Calculated properties

Crystal  Symmetry  Case  Theory  Result
RhCoHgAl  F-43m  -  MACE-MPA-0 (machine-learned potential)  lowest Γ-point phonon frequency excluding acoustic modes (imaginary reported as negative) 161.1 1/cm
MoCu3Al6  P3m1  -  SevenNet-0 (machine-learned potential)  lowest Γ-point phonon frequency excluding acoustic modes (imaginary reported as negative) 57.35 1/cm
RuRh3Al4  P4/mmm  -  MACE-MPA-0 (machine-learned potential)  lowest Γ-point phonon frequency excluding acoustic modes (imaginary reported as negative) 132.0 1/cm
Sr2LiAl7  P-4m2  -  DFT-PBEsol  lowest Γ-point phonon frequency excluding acoustic modes (imaginary reported as negative) 72.57 1/cm
2H-LiTaSe2  P63/mmc  -  DFT-PBEsol  lowest Γ-point phonon frequency excluding acoustic modes (imaginary reported as negative) 39.64 1/cm; ⟨ε∞⟩ 12.67; mean long-wavelength refractive index 3.560
Sc4C3P  R-3m  -  PET-OMat-S (machine-learned potential)  lowest Γ-point phonon frequency excluding acoustic modes (imaginary reported as negative) 115.4 1/cm
TiCo4Cu  F-43m  -  MACE-MPA-0 (machine-learned potential)  lowest Γ-point phonon frequency excluding acoustic modes (imaginary reported as negative) 85.40 1/cm
CaAuZn2Ga  I4mm  -  DFT-PBEsol  lowest Γ-point phonon frequency excluding acoustic modes (imaginary reported as negative) 67.70 1/cm
C24H12B2N4S4  P-1  at 0.5 GPa  rVV10  lowest Γ-point phonon frequency excluding acoustic modes (imaginary reported as negative) 38.13 1/cm
InGa3P3Sb  P3m1  -  DFT (r2SCAN)  lowest Γ-point phonon frequency excluding acoustic modes (imaginary reported as negative) 42.41 1/cm
GaNbO4  Cmmm  -  DFT-PBEsol  lowest Γ-point phonon frequency excluding acoustic modes (imaginary reported as negative) 40.70 1/cm; ⟨ε∞⟩ 5.692; mean long-wavelength refractive index 2.386
InAl2As3  Imm2  -  DFT-PBEsol  lowest Γ-point phonon frequency excluding acoustic modes (imaginary reported as negative) 64.93 1/cm
Ti3Ir  Immm  -  SevenNet-0 (machine-learned potential)  lowest Γ-point phonon frequency excluding acoustic modes (imaginary reported as negative) 61.64 1/cm
C22H8NiO6S12  P21/c  -  MACE-MPA-0+D3(BJ) (machine-learned potential)  lowest Γ-point phonon frequency excluding acoustic modes (imaginary reported as negative) 10.79 1/cm
Y2SeO6  I-42m  -  MACE-MPA-0 (machine-learned potential)  lowest Γ-point phonon frequency excluding acoustic modes (imaginary reported as negative) 51.89 1/cm
SnSi7C2Ge6  R3m  -  PET-OMat-S (machine-learned potential)  lowest Γ-point phonon frequency excluding acoustic modes (imaginary reported as negative) 40.23 1/cm
C3F6  P-1  at 4 GPa  HSE06+D3(BJ)  lowest Γ-point phonon frequency excluding acoustic modes (imaginary reported as negative) 55.07 1/cm
C2H7ClN4O5  P21/c  at 6 GPa  PET-OMat-S+D3(BJ) (machine-learned potential)  lowest Γ-point phonon frequency excluding acoustic modes (imaginary reported as negative) 69.22 1/cm
Cu7Cd  Fm-3m  -  SevenNet-0 (machine-learned potential)  lowest Γ-point phonon frequency excluding acoustic modes (imaginary reported as negative) 65.87 1/cm
Y2ScBiS6  C2/m  -  SevenNet-0 (machine-learned potential)  lowest Γ-point phonon frequency excluding acoustic modes (imaginary reported as negative) 47.72 1/cm
C12H14N4O6Zn  P-1  -  r2SCAN+D3(BJ)  lowest Γ-point phonon frequency excluding acoustic modes (imaginary reported as negative) 35.73 1/cm
B4NP2As  P3m1  -  SG4  lowest Γ-point phonon frequency excluding acoustic modes (imaginary reported as negative) 93.74 1/cm
FeCu  P4/mmm  -  DFT-PBEsol  lowest Γ-point phonon frequency excluding acoustic modes (imaginary reported as negative) 191.1 1/cm
MgHfNi4  F-43m  -  HSEsol  lowest Γ-point phonon frequency excluding acoustic modes (imaginary reported as negative) 98.56 1/cm
BiSb5S2Te7  Cm  -  rVV10  lowest Γ-point phonon frequency excluding acoustic modes (imaginary reported as negative) 11.94 1/cm
Ti2RuNiSb2  I-42d  -  MACE-MPA-0 (machine-learned potential)  lowest Γ-point phonon frequency excluding acoustic modes (imaginary reported as negative) 104.7 1/cm
Sc5HfAu4  P4/mmm  -  PET-OMat-S (machine-learned potential)  lowest Γ-point phonon frequency excluding acoustic modes (imaginary reported as negative) 38.49 1/cm
Au5Zn  P-62m  -  DFT-PBEsol  lowest Γ-point phonon frequency excluding acoustic modes (imaginary reported as negative) 50.21 1/cm
CuBiO2  P21/m  biaxially strained by -2.25% in the (001) plane  DFT-PBEsol  lowest Γ-point phonon frequency excluding acoustic modes (imaginary reported as negative) 68.56 1/cm
PbGe4SiN8  I-4  -  DFT-PBEsol  lowest Γ-point phonon frequency excluding acoustic modes (imaginary reported as negative) 80.59 1/cm
Li2BaCrO4  I-42m  -  LC-ωPBE  lowest Γ-point phonon frequency excluding acoustic modes (imaginary reported as negative) 135.3 1/cm
HgAt2  I-42d  -  HISS  lowest Γ-point phonon frequency excluding acoustic modes (imaginary reported as negative) 19.64 1/cm